DFT results

Calculations on LuWO4 [Cmmm] with LDA yield a ΔH$_f$ of -3.0 eV per atom.